DFT results

Formula; Space group; Method; Formation energy [eV/atom]
CsAgPaS3; Cmcm; r2SCAN+rVV10; -1.5
Rb₆MgF₈; Fm3̄m, cubic; r2SCAN; -3.1
SrPd3AgIn; P-6m2; r2SCAN; -0.5
Hf6CoIn2; P-62m; r2SCAN; -0.2